Task: estimate the LAK on r²SCAN geometries result for a Ga atom (bonded to 5 O; 3.87 Å from the defect) at an O vacancy holding one H (charge -1; as H on metal; the missing O was bonded to 2 In and 2 Zn; nearest metals In at 1.7 Å, Zn at 1.8 Å, In at 2.1 Å, Zn at 2.3 Å and Ga at 3.4 Å) in amorphous InGaZnO4 with a low mass density of 5.24 g cm⁻³ (remark: such values missed their lab check; a learned potential made the glass; it may ionize in a larger cell; metals trap two of the electrons, and in HSE06 such forms are almost never as stable as charge +1).
Answer: quadrupole coupling C_Q of ⁷¹Ga -18.0 MHz